[r2SCAN] Lu4Zr3O12 (No. 1): O 2p orbital occupancy per atom = 4.9, oxygen 2p band centre (filled states only, valence band top at zero) = -2.09 eV
[r2SCAN] Mn3FePd12 (No. 123): main component Vzz of the EFG tensor at Fe = -0.39 ×10²¹ V/m², quadrupole asymmetry parameter for iron = 0.00
[r2SCAN+rVV10] La5PdSe8 (No. 82): La 5d orbital occupancy per atom = 1.8, La 4f orbital occupancy per atom = 0.2, lanthanum 4f band centre (filled states only, valence band top at zero) = -1.77 eV, Pd 4d orbital occupancy per atom = 9.2, palladium 4d band centre (filled states only, valence band top at zero) = -1.33 eV, Se 4p orbital occupancy per atom = 4.6
[r2SCAN+rVV10 shifted to the HSE06 gap] Cs2TiS3 (No. 63): refractive index along the a axis at 589 nm = 2.25, refractive index n along [010] at λ = 589 nm = 2.34, refractive index nc at 589 nm = 3.03
[r2SCAN] IrPdB (No. 43): N(EF) = 0.41 per eV per atom
[r2SCAN] FePd15Sn4 (No. 123): orbital-resolved DOS at EF for Fe 3d (eV⁻¹ per Fe atom) = 0.40, orbital-resolved DOS at EF for Pd 4d (eV⁻¹ per Pd atom) = 0.33, orbital-resolved DOS at EF for Sn 5s (eV⁻¹ per Sn atom) = 0.084, orbital-resolved DOS at EF for Sn 5p (eV⁻¹ per Sn atom) = 0.22
[r2SCAN] LaGdCu2O2Se2 (No. 99): VB1–VB2 splitting in the spin channel of the VBM = 0.00 eV
[r2SCAN+rVV10] RuBrF3 (No. 65): electron density-of-states effective mass = 8.7 m_0, effective density of states in the conduction band at 300 K = 6.5e+20 cm⁻³, E(next same-spin CB) − E(lowest CB) = 0.06 eV, hole effective mass mh* = 2.5 m_0, DOS effective mass m*_DOS (holes) = 8.2 m_0, valence band effective density of states Nv at 300 K = 5.9e+20 cm⁻³
[r2SCAN] PtGe4 (No. 125): E_form = 0.02 eV atom⁻¹
[r2SCAN] Zr3Fe8Zn (No. 160): net spin moment = 1.25 μB/atom
[r2SCAN shifted to the HSE06 gap] Y2HgO4 (No. 12): n∞ = 2.05, ε_inf = 4.21, n at 589 nm = 2.10, long-wavelength Δn = 0.140, birefringence at 589 nm = 0.155, Abbe number = 28
[r2SCAN] Li2HfTiPt2Ga2 (No. 115): theoretical minimum vertical band gap in the presence of SOC = 1.55 eV
[r2SCAN+rVV10] C14H16CuN6S2 (Cmc21): Cu 3d orbital occupancy per atom = 9.3, copper 3d band centre (filled states only, valence band top at zero) = -2.59 eV, C 2p orbital occupancy per atom = 2.7, carbon 2p band centre (filled states only, valence band top at zero) = -5.38 eV, N 2p orbital occupancy per atom = 3.7, nitrogen 2p band centre (filled states only, valence band top at zero) = -4.75 eV
[r2SCAN+rVV10] MnCr4Te8 (No. 166): volume magnetization μ0M = 0.54 T, spin polarisation at the Fermi level = 37 %
[r2SCAN+U] YFeIrO6 (No. 163): mh (∥ ab) = 3.1 m_0, hole mass parallel to the c-axis = 3.2 m_0
[r2SCAN+U] MnH2CPO6 (C2/m): P 3p orbital occupancy per atom = 1.1, phosphorus 3p band centre (filled states only, valence band top at zero) = -6.54 eV, O 2p orbital occupancy per atom = 5.0, oxygen 2p band centre (filled states only, valence band top at zero) = -4.17 eV
[r2SCAN+U+rVV10] FeC6O4Cl2·3H2O (C2/c): elastic constant C11 = 41.7 GPa, elastic constant C12 = 19.5 GPa, elastic constant C13 = 24.7 GPa, elastic constant C22 = 37.5 GPa, elastic constant C23 = 18.1 GPa, elastic constant C33 = 52.1 GPa
[r2SCAN] RbH2BrF8 (No. 12): electron density-of-states effective mass = 16 m_0, effective density of states in the conduction band at 300 K = 1.6e+21 cm⁻³, spacing of the two lowest CBs = 0.11 eV, hole effective mass mh* = 8.8 m_0, DOS effective mass m*_DOS (holes) = 18 m_0, valence band effective density of states Nv at 300 K = 1.9e+21 cm⁻³
[r2SCAN] CaMg2Ag4Zn (No. 166): resistivity–mean free path product along the worst axis = 14.3 ×10⁻¹⁶ Ω m²
[r2SCAN] ZrV2 (No. 194) (remark: elastically unstable): elastic constant C11 = 118 GPa, elastic constant C12 = 133 GPa, elastic constant C13 = 90.0 GPa, elastic constant C33 = 136 GPa, elastic constant C44 = 12.0 GPa
[HSE06] Ba3SrNb2O9 (No. 176): theoretical band gap Eg = 5.18 eV
[r2SCAN+rVV10] C16H22N2O5 (No. 1): C 2p orbital occupancy per atom = 2.7, carbon 2p band centre (filled states only, valence band top at zero) = -4.80 eV, H 1s orbital occupancy per atom = 0.7, hydrogen 1s band centre (filled states only, valence band top at zero) = -5.12 eV, O 2p orbital occupancy per atom = 4.5, oxygen 2p band centre (filled states only, valence band top at zero) = -3.48 eV
[r2SCAN+rVV10] ZrTeS (No. 186): volume-normalised absorption cross-section of a small spherical particle in water over 400–700 nm = 17 μm²/μm³, volume-normalised absorption cross-section of a small spherical particle in water over 700–1350 nm = 2.1 μm²/μm³
[r2SCAN] La2Cu4Zn3Al (P-4m2): energy width ΔE of the hyperbolic window = 0.00 eV, average interband dielectric loss factor ε″ over the 800–2500 nm band = 51
[r2SCAN] Mg2Pd5As (No. 55): main component Vzz of the EFG tensor at Mg = 0.59 ×10²¹ V/m², quadrupole asymmetry parameter for magnesium = 0.83, magnitude of the Mg quadrupole coupling constant = 2.81 MHz, highest ν_NQR(Mg) = 0.766 MHz, main component Vzz of the EFG tensor at As = 5.76 ×10²¹ V/m², quadrupole asymmetry parameter for arsenic = 0.12
[r2SCAN] WMo11 (No. 71): average Bader charge of W = -0.18 e, average Bader charge of Mo = 0.02 e
[r2SCAN+rVV10] ZnAlSn2As4 (No. 121): Zn 3d orbital occupancy per atom = 10, occupied Zn 3d band center relative to the Fermi level = -8.29 eV, Al 3p orbital occupancy per atom = 1.8, Sn 5s orbital occupancy per atom = 1.4, occupied Sn 5s band center relative to the Fermi level = -8.56 eV, Sn 5p orbital occupancy per atom = 2.2
[r2SCAN] ordered Ta0.5Nb0.5W2 (No. 164): D(EF) with spin-orbit interaction = 0.39 per eV per atom, E_coh (SOC) = 7.44 eV atom⁻¹
[r2SCAN] Ca3Zn4Ge4 (No. 71): mean atoms-in-molecules (AIM) basin volume for Ca = 13.9 Å^3, mean atoms-in-molecules (AIM) basin volume for Zn = 16.7 Å^3, mean atoms-in-molecules (AIM) basin volume for Ge = 26.5 Å^3
[r2SCAN+rVV10] K2Ag2HfS4 (No. 21): effective mass of electrons = 0.42 m_0
[r2SCAN+rVV10] SrPtSb2 (Cmcm): Re(ε) at 633 nm = 0.48, Im(ε) at 633 nm = 12
[r2SCAN+rVV10] Rb2CeAcSe4 (No. 10): E_form = -2.05 eV atom⁻¹